Simulation summary

The (001) surface of TcSbO2F8 [P21/c] (ending in half a plane of F over half a plane of F, O, F and TcF2, from the bulk band edges) was studied in HSE, where its electron affinity (EA) equals 6.39 eV.
A (11-2)-oriented surface of (H<sub>3</sub>O)<sub>2</sub>ZrF<sub>6</sub> [C2/c, #15] (outermost layer F, subsurface H, from the bulk band edges) was studied in r²SCAN+rVV10, where its electron affinity (EA) equals 2.59 eV.